DFT results

(Y,Ta)-codoped HfO2 in the non-polar Pbcn phase, with Y on 6.25% and Ta on 6.25% of cation sites, in-plane lattice fixed to the polar phase's (001) plane at 0% biaxial strain, most stable orientation of this phase, one Hf28Y2Ta2O64 special quasirandom structure; r²SCAN+rVV10; effective coordination of O atoms: 2.9; mean O bond length: 2.088 Å
P42/nmc-phase Hf0.5Zr0.5O2 whose cation sites are 6.25% Ba and whose O sites are 3.12% vacant, the vacancies compensating the dopant, in-plane lattice fixed to the polar phase's (001) plane at 0% biaxial strain, most stable orientation of this phase, one Hf15Zr15Ba2O62 special quasirandom structure; r²SCAN+rVV10 (remark: the tetragonal cell is distorted, and is tetragonal only on average); effective coordination of O atoms: 3.3; mean O bond length: 2.141 Å
Gd-doped antipolar orthorhombic Pbca Hf0.5Zr0.5O2 with 12.5% Gd on the cation sites and 3.12% charge-compensating O vacancies on the O sites, in-plane lattice fixed to the polar phase's (111) plane at 0% biaxial strain, most stable orientation of this phase, one Hf14Zr14Gd4O62 special quasirandom structure; r²SCAN+rVV10; effective coordination of O atoms: 3.4; mean O bond length: 2.145 Å
Zn-doped antipolar orthorhombic Pbca Hf0.5Zr0.5O2 with 3.12% Zn on the cation sites and 1.56% charge-compensating O vacancies on the O sites, in-plane lattice fixed to the polar phase's (111) plane at 0% biaxial strain, most stable orientation of this phase, one Zr16Hf15ZnO63 special quasirandom structure; r²SCAN+rVV10; effective coordination of O atoms: 3.4; mean O bond length: 2.139 Å
polar o-Hf0.5Zr0.5O2 with 6.25% of the cations replaced by Lu and 1.56% of the O sites left vacant as compensation, in-plane lattice fixed to the polar phase's (001) plane at +2% biaxial strain, most stable orientation of this phase, one Hf15Zr15Lu2O63 special quasirandom structure; r²SCAN+rVV10; effective coordination of O atoms: 3.3; mean O bond length: 2.147 Å
Al-doped antipolar orthorhombic Pbca Hf0.5Zr0.5O2 with 12.5% Al on the cation sites and 3.12% charge-compensating O vacancies on the O sites, in-plane lattice fixed to the polar phase's (111) plane at 0% biaxial strain, most stable orientation of this phase, one Hf14Zr14Al4O62 special quasirandom structure; r²SCAN+rVV10; effective coordination of O atoms: 3.3; mean O bond length: 2.102 Å
ZrO2 + 3.12 at.% Sr + 6.25 at.% Ta (cation basis), orthorhombic Pbca, antipolar, cell and ions relaxed to zero stress, single Zr29Ta2SrO64 SQS cell; r²SCAN+rVV10; effective coordination of O atoms: 3.4; mean O bond length: 2.141 Å
polar orthorhombic (Pca21) HfO2 with Ca on 6.25% of the cation sites and W on 6.25% of the cation sites, cell and ions relaxed to zero stress, single Hf28Ca2W2O64 SQS cell; r²SCAN+rVV10; effective coordination of O atoms: 3.3; mean O bond length: 2.115 Å
polar orthorhombic (Pca21) HfO2 with Y on 6.25% of the cation sites and V on 6.25% of the cation sites, stress-free, one quasi-random Hf28Y2V2O64 cell; r²SCAN+rVV10; effective coordination of O atoms: 3.2; mean O bond length: 2.100 Å
ZrO2 + 3.12 at.% Ca + 6.25 at.% Nb (cation basis), orthorhombic Pbca, antipolar, cell and ions relaxed to zero stress, single Zr29Nb2CaO64 SQS cell; r²SCAN+rVV10; effective coordination of O atoms: 3.4; mean O bond length: 2.140 Å
(Al,V)-codoped HfO2 in the non-polar Pbcn phase, with Al on 6.25% and V on 6.25% of cation sites, cell and ions relaxed to zero stress, single Hf28Al2V2O64 SQS cell; r²SCAN+rVV10; effective coordination of O atoms: 2.8; mean O bond length: 2.037 Å
polar orthorhombic (Pca21) HfO2 with Sc on 12.5% of the cation sites and W on 6.25% of the cation sites, cell and ions relaxed to zero stress, single Hf26Sc4W2O64 SQS cell; r²SCAN+rVV10; effective coordination of O atoms: 3.3; mean O bond length: 2.108 Å
HfO2 + 3.12 at.% Sc + 3.12 at.% V (cation basis), orthorhombic Pbca, antipolar, cell and ions relaxed to zero stress, single Hf30ScVO64 SQS cell; r²SCAN+rVV10; effective coordination of O atoms: 3.4; mean O bond length: 2.119 Å
layered hexagonal (held flat) Zn0.67Mg0.33O with Ti on 4.17% of the cation sites and compensating vacancies on 4.17% of the cation sites, stress-free, one quasi-random Zn28Mg16Ti2O48 cell; r²SCAN+rVV10; effective coordination of O atoms: 4.4; mean O bond length: 2.018 Å